Calculated properties

tetragonal Ba2ZnGa4Si3 (space group #115) by r²SCAN → mean density of states in a window of roughly ±0.4 eV centred on EF 0.261 states/eV per atom
monoclinic W2S3Te (space group #10) by rVV10 → min. optical phonon freq. at Γ (imag. as negative) 20.43 cm⁻¹
rhombohedral Ga2Al5As7 (space group #160), neutral arsenic monovacancy (site 2 of 7), 42-atom cell, from the pure elements by r²SCAN → E_form 3.78 eV
gamma-CuTi-type TiAg, substitutional antimony impurity at the titanium site, 1 in 16 by r²SCAN → lattice constant a 2.894 Å, c 8.249 Å, average bond length at the dopant site (12 nearest neighbors) 2.914 Å, per-atom volume change ΔV/V0 0.783 %
tetragonal MgAu6 (space group #123), substitutional indium impurity at the gold site (8-fold site), 1 in 24 by AM05 → mean density of states in a window of roughly ±0.4 eV centred on EF 0.296 states/eV per atom
hexagonal Mn5FeGe3 (space group #193) by LDA → mean density of states in a window of roughly ±0.4 eV centred on EF 0.827 states/eV per atom, DOS spin polarization near EF -26.97 %, maximum local spin moment 3.024 Bohr magnetons
tetragonal Pb2SSe (1 1 0) (space group #129), 12.3 Å film by TASK → VBM depth below vacuum 4.47 eV
rhombohedral PbCdSTe (space group #160) by GGA-PBEsol → volume per atom 26.2 A^3/atom
monoclinic SrPdIn4 (space group #11) by GGA-PBEsol → mean density of states in a window of roughly ±0.4 eV centred on EF 0.392 states/eV per atom
monoclinic Nb2AsP (space group #5), substitutional zirconium impurity at the niobium site (site 3 of 5), 1 in 16 by GGA-PBEsol (remark: doubtful) → energy of substitution -0.26 eV
orthorhombic Ti5Ni6Al (space group #71) by GGA-PBEsol → formation energy -0.44 eV atom⁻¹
monoclinic MnBiS2Br (space group #12) by LDA (remark: not the ground state) → maximum local spin moment 4.266 Bohr magnetons
LaCrFeP2 (space group I-4m2), V substituting for Cr, 1 in 5 by PBEsol+DMFT → largest paramagnetic-state d-shell local moment at long times 1.275 Bohr magnetons, largest instantaneous d-shell moment m_inst 2.294 Bohr magnetons
monoclinic Mg3Tl4Al2 (space group #12) by WC → mean density of states in a window of roughly ±0.4 eV centred on EF 0.400 states/eV per atom
triclinic Ba4Si2Te5S3 (space group #1) by GGA-PBEsol → formation energy -1.28 eV atom⁻¹
monoclinic Ti2NbRu6Al3 (space group #12), neutral ruthenium monovacancy (next to 4 Al, 2 Nb and 2 Ti), 24-atom cell by r²SCAN → average nearest-neighbor outward relaxation at the defect site -0.023 Å, displacement d_max of the most displaced host atom 0.061 Å
orthorhombic BaLa2Te4 (space group #63), substitutional bismuth impurity at the tellurium site (next to 2 Ba and 2 La), 1 in 16 by HSE → computed largest eigenvalue gap in the neighborhood of the Fermi level 0.818 eV, computed ε(lowest unoccupied) − ε(highest occupied) 0.818 eV, net spin magnetization integrated over the cell 1 Bohr magnetons, maximum local spin moment 0.468 Bohr magnetons
cubic Li2MgSi (space group #216), neutral lithium monovacancy (next to 4 Li and 4 Mg), 64-atom cell by r²SCAN → computed largest eigenvalue gap in the neighborhood of the Fermi level 0.227 eV, computed ε(lowest unoccupied) − ε(highest occupied) 0.000 eV
La3NiCu3 (space group C2/m) by GGA-PBEsol → formation energy -0.18 eV atom⁻¹
cubic TiVWMn (1 1 0) (space group #216), 8.5 Å film by GGA-PBEsol → mean density of states in a window of roughly ±0.2 eV centred on EF 1.263 states/eV per atom
orthorhombic MgZn6Ga2 (0 1 0) (space group #71), 3.7 Å film by r²SCAN → mean distance to the closest neighbouring atom 2.619 Å, height difference between the highest and lowest nuclei in the film 2.635 Å, minimum distance between any two atoms 2.514 Å
rhombohedral Cs4RbCuSb2 (space group #166) by PET-OMat-S (machine-learned potential) → min. optical phonon freq. at Γ (imag. as negative) 25.95 cm⁻¹
SrCaMg8Ge6 (space group I4/mmm) by TM (remark: doubtful: the cell isn't fully relaxed) → mean density of states in a window of roughly ±0.4 eV centred on EF 0.205 states/eV per atom, E_mix (ref. SrMg4Ge3 and CaMg4Ge3, both P4/mmm) 1.548 meV per atom
monoclinic Sc2CoSi2 (space group #12) by LDA (remark: doubtful: it includes the strain energy of another functional's geometry) → formation energy -0.94 eV atom⁻¹
cubic LaCrF6 (0 0 1) (space group #225), 12.6 Å film by GGA-PBEsol → VBM depth below vacuum 5.63 eV
tetragonal CdIn2SiAs4 (space group #121) by WC (remark: doubtful: the gap is so narrow that the bands may be crossed or inverted) → computed electronic band gap 0.12 eV
TiPt5P (space group P4/mmm), S substituting for P, 1 in 4 by r2SCAN+SOC → mean density of states in a window of roughly ±0.4 eV centred on EF 0.591 states/eV per atom
L10 NiFe (space group #123), substitutional iridium impurity at the iron site, 1 in 16 by r²SCAN → energy of substitution -0.11 eV
monoclinic ZrNb3Fe4P4 (space group #6) by MACE-MPA-0 (machine-learned potential) → isotropic aggregate VS 4.020 km s⁻¹, ΘD (elastic) 566.7 K
tetragonal ScHfZrZn3 (space group #139) by r²SCAN → volumetric mass density 7.806 g/cm^3, mean distance to the closest neighbouring atom 2.857 Å, lattice constant a 4.664 Å, c 19.98 Å, mean bond length at the Zr site for 8-fold coordination 2.869 Å, mean bond length at the Hf site for 8-fold coordination 2.869 Å
YPdAl (space group Pnma) by r²SCAN → mean density of states in a window of roughly ±0.4 eV centred on EF 0.477 states/eV per atom
Pd4AgSn, (100) surface slab, about 8 Å thick (on the ordered crystal's own axes), with Ni for the outermost Pd by HSE (remark: doubtful) → WF 3.89 eV